[PET-OMat-S (machine-learned potential)] intermetallic TaV5 (P-3m1): V/N = 14.3 Å³ per atom
[PBEsol] Ag4 Ba2 Bi1 Ca2 Sb3 (Cm): mean density of states in a window of roughly ±0.4 eV centred on EF = 0.113 states/eV per atom
[optB88-vdW] intermetallic Mn5Au (P-62m): mean density of states in a window of roughly ±0.2 eV centred on EF = 1.984 states/eV per atom, spin polarization ratio near the Fermi energy = -11.25 %, highest spin magnetic moment among all atomic sites = 3.256 Bohr magnetons
[LDA] C1 Si8 Sn1 (R3m), -0.8% uniaxial deformation along [11-20]: mean density of states in a window of roughly ±0.2 eV centred on EF = 0.114 states/eV per atom